DFT results

formula  symmetry  theory  excess of the least direct gap over the band gap by DD-r2SCANH [eV]
magnesium vanadium nitride (Mg2VN3)  Cmc2_1  DD-r²SCANH  0.36
calcium iodide (CaI2)  P-3m1  DD-r²SCANH with spin-orbit coupling  0.72
CaHI  P4/nmm  DD-r²SCANH with spin-orbit coupling  0.40
InB3O6  Ibam  DD-r²SCANH with spin-orbit coupling  0.43
CuGa3P2Te2  P-4m2  DD-r²SCANH with spin-orbit coupling  0.00
copper beryllium gallium sulfide (CuBe2GaS4)  I-4  DD-r²SCANH with spin-orbit coupling  0.00
alpha-NaFeO2-type SrHfN2  R-3m  DD-r²SCANH with spin-orbit coupling  0.62